First-principles data

Q: What does DFT-r2SCAN give for CsNa₂TaSe₃O (space group Cm)?
A: The reciprocal of the direction-averaged inverse hole effective mass is 1.206 m0.

Task: estimate the DFT-PBEsol result for Pb5S2SeTe2 (space group I4mm) (at 0.5 GPa).
Answer: reciprocal of the direction-averaged inverse hole effective mass 0.208 m0

Task: estimate the r2SCAN+D3(BJ) result for C₈H₅ClN₄ (space group P-1) (at 1.5 gigapascals).
Answer: reciprocal of the direction-averaged inverse hole effective mass 1.975 m0

Task: estimate the DFT-PBEsol result for Ba2In2O5 (space group Ima2) (-0.5% biaxial strain in the (001) plane) (remark: doubtful).
Answer: reciprocal of the direction-averaged inverse hole effective mass 0.697 m0

Q: What does HSE06+D3(BJ) give for C₄H₁₂Pb (space group Pnma) (remark: doubtful)?
A: The reciprocal of the direction-averaged inverse hole effective mass is 4.459 m0.

Q: What does rev-vdW-DF2 give for C₁₉Cr₂Fe₃O₁₉Sb₂ (space group P-1) (remark: doubtful)?
A: The reciprocal of the direction-averaged inverse hole effective mass is 4.032 m0.

Q: What does rev-vdW-DF2 give for Pb₃Cd₂S₅ (space group R3m)?
A: The reciprocal of the direction-averaged inverse hole effective mass is 0.819 m0.

Task: estimate the DFT-PBEsol result for Ge₆SSe₃Te₂ (space group P3m1) (under biaxial strain of +3% in the (0001) plane, other dimensions fixed).
Answer: reciprocal of the direction-averaged inverse hole effective mass 0.169 m0 and ⟨σ_∥⟩ (tension positive) 3.746 GPa

Q: What does DFT-PBEsol give for AgAl2S3I (space group Cm) (remark: doubtful)?
A: The reciprocal of the direction-averaged inverse hole effective mass is 1.028 m0.

Task: estimate the rev-vdW-DF2 result for dimorphite (As₄S₃) (space group Pnma) ((001)-plane biaxial strain: -0.5%).
Answer: reciprocal of the direction-averaged inverse hole effective mass 1.359 m0, energy difference ΔE with respect to the unstrained lattice 0.091 meV per atom and ⟨σ_∥⟩ (tension positive) -0.087 GPa

Q: What does rSCAN give for CsAg₂Br₃ (space group Cmcm)?
A: The reciprocal of the direction-averaged inverse hole effective mass is 1.181 m0.

Task: estimate the DFT-r2SCAN result for Y3BiO7 (space group Cmcm).
Answer: reciprocal of the direction-averaged inverse hole effective mass 1.522 m0

Q: What does DFT (LDA) give for Cl (space group Pbca) (at 8 gigapascals)?
A: The reciprocal of the direction-averaged inverse hole effective mass is 0.971 m0.

Q: What does DFT-HSE06 give for Rb₃K₂LiAs₂ (space group R-3m) (using the Rb₃K₂LiSb₂ cell parameters) (remark: doubtful)?
A: The reciprocal of the direction-averaged inverse hole effective mass is 1.425 m0.

Task: estimate the HLE16 result for Tl₂CdZnF₆ (space group Fm-3m) (remark: doubtful).
Answer: reciprocal of the direction-averaged inverse hole effective mass 2.847 m0

Task: estimate the DFT-r2SCAN result for Ba2AuO2F (space group R-3m) (remark: doubtful).
Answer: reciprocal of the direction-averaged inverse hole effective mass 4.090 m0